According to DD-PBE0 on HSE06 geometries, Ni on Si's site in Si2N2O in Cmc21 (charge +1, spin 5/2, about C1 symmetry, nucleus: Ni with 1 O at 1.75 Å and 3 N at 1.85 to 1.89 Å, part of the defect and with the most spin) has a local spin population from Voronoi analysis of 1.999 electrons.
At the rev-vdW-DF2 level, the reaction Si3H8* → SiH3SiH2* + SiH3* on Si-terminated PtSi(011) (axes b < a < c) precovered with 6.3 Cl per nm² (1.58 nm² cell) (remark: this method missed its lab check on clean surfaces' barriers) shows an activation barrier relative to the adsorbed reactant of 1.83 eV and an E_a,app (from the gas-phase reactant) of 1.47 eV.
According to rev-vdW-DF2, gaseous Er(C9H15O2)3(bipy) (C9H15O2 has SMILES CC(C)C(=O)C=C([O-])C(C)C) (from the crystal with space group P-1, 4 formula units per primitive cell) has a permanent dipole moment of 5.98 D, an Er-O bond length (avg.) of 2.286 Å and an Er-N bond length (avg.) of 2.542 Å.
At the HSE06 level, interstitial O near the interfaces of the Hf0.5Zr0.5O2/SiO2 stack on Si(001) (4.6 Å into the amorphous Hf0.5Zr0.5O2 from interface 3, the second interface of SiO2 with Hf0.5Zr0.5O2, bonded to 1 Hf + 2 Zr at charge -2, Fermi level at the VBM of Si, against O2 molecules) (remark: one site in one model; not converged with the cell's size; not checked against measurements) shows a formation energy of the defect with charge q = -2 of -2.64 eV.
At the LDA level, a bilayer of BiTeBr (Te-Bi-Br from the bottom) in AbC CaB stacking (sites lettered from the bottom, anions in capitals) (remark: not checked against measurements) shows a total energy referenced to the AbC AbC stacking order of 86.32 meV per unit cell, an interlayer separation measured between the facing planes of atoms of 3.711 Å and a potential step ΔV (upper minus lower vacuum) of -1325.4 mV.
According to HISS, a Te_O center in α-alumina (M_tot = 1 μ_B at q = +3, M_tot = 0 μ_B at q = +2, metastable state at q = +3) (remark: one charge is never the lowest (negative U)) has a ΔQ (+3/+2) of 2.40 amu^½ Å and a peak atomic displacement for the +3/+2 charge-state pair of 0.16 Å.
At the HSE06 level, the B_Si–H complex near the Si(001)/Si3N4 interface (distance from interface 1 into the Si: 0.7 Å) (remark: one site in one model) shows a total spin magnetisation in charge state +2 of 0.00 μB.
According to r2SCAN+rVV10//rev-vdW-DF2, the reaction H2O2* → 2 OH* on Rh(111) precovered with 1.9 (MeCp) per nm² (in-plane cell area 1.57 nm²) (remark: the same calculation in rev-vdW-DF2 missed its lab check on clean surfaces' barriers; the slab's lower magnetic state isn't used; the clean surface's value is doubtful; the clean surface's cell may differ in width) has a TS energy shift, covered minus clean surface, gas-referenced of 0.02 eV.
According to harmonic transition-state theory on r2SCAN+rVV10//rev-vdW-DF2, adsorbed CCHCHCHCHCC splitting into adsorbed CHCHCHC and CHCC on θ-CuAl2(101) (Al/Cu-terminated) (remark: the same calculation in rev-vdW-DF2 missed its lab check on barriers; the surface itself rearranges; the barrier may be far too high, as the path may not begin at the reactant's lowest pose) has a log10 k_f(200 °C) in s⁻¹ of 0.5, a log10 k_f(300 °C) in s⁻¹ of 2.6, a log10 k_f(400 °C) in s⁻¹ of 4.1 and a log10(k_rev/s⁻¹) at 300 °C, per site at unit coverages of 3.0.
At the ωB97X-D3(BJ) level, gaseous Hf(NH2)3Cl shows a total dipole moment of 2.83 D.
According to r²SCAN, Be migration by the interstitial mechanism in RhSi in Pnma (axes b < a < c) has a net atomic charge of Be from Bader analysis, lowest-energy state of 1.60 e, a m_Be, lowest-energy state of 0 μB, a ground-state relaxation volume of 7.1 Å3, a nearest beryllium-silicon separation in the lowest-energy state of 2.14 Å and a nearest beryllium-rhodium separation in the lowest-energy state of 2.29 Å.
According to LAK on r2SCAN geometries, a Ga atom (bonded to 4 O; 3.52 Å from the defect) at an O vacancy holding one H (charge -1; as H on metal; the missing O was bonded to 1 In and 2 Ga; nearest metals In at 1.9 Å, Ga at 2.0 Å, Ga at 2.8 Å, Ga at 3.5 Å and Ga at 3.6 Å) in amorphous In-Ga oxide (In:Ga = 1:5) (remark: such values missed their lab check; a learned potential made the glass; it may ionize in a larger cell; metals trap two of the electrons, and in HSE06 such forms are almost never as stable as charge +1) has a ⁷¹Ga NMR quadrupolar coupling parameter C_Q of 16.2 MHz.